Computed values

[LAK] F_O in the TiN(111)/m-HfO₂(001)/TiN(111) stack, mixed Hf/Ti site (2 Hf, 1 Ti), 2.2 Å from the electrode's outermost plane at interface 1, 6.3×10¹³ cm⁻² (remark: one site in one model; only its sign was checked against measurements): electron barrier shift (positive for an increase in effective work function) = -0.06 eV